[r2SCAN on r2SCAN+rVV10 geometries] hydroxylated wz-ZnO(0001) (5.6 μ-OH nm⁻²), In atom (in C6H15InN; bonded to 2 C, and to 2 O of the surface) of the adsorbed product of the step O-H* + InMe2(dmp) → O-InMe(dmp)* + CH4 (dmp = 3-dimethylaminopropyl), at a coverage of 0.92/nm² (remark: the slab has an unscreened polarization field; the product may have lower forms): ground-state q_Bader(In) = 1.42 e, Bader charge on In in the core-hole state, including the charge of the hole = 1.80 e, Bader electron gain ΔN of the adsorbate in response to core ionization (overestimates the transferred charge) = 0.25
[r²SCAN] RuSi [Pm3̄m], Si-site In: net Bader charge of indium = 0.79 e, local magnetic moment on In = 0 μB, trace of the relaxation volume tensor = 7.7 Å³, nearest In–Ru separation = 2.62 angstrom, nearest In–Si separation = 2.94 angstrom
[r²SCAN] Ti₂CN [I4₁/amd], one added atom of indium, ordered alloy, substitutional on the N sublattice via kick-out of the host N: net Bader charge of indium = 0.00 e, local magnetic moment on In = 0 μB, trace of the relaxation volume tensor = 28.8 Å³, nearest In–N separation = 2.06 angstrom, nearest In–Ti separation = 2.42 angstrom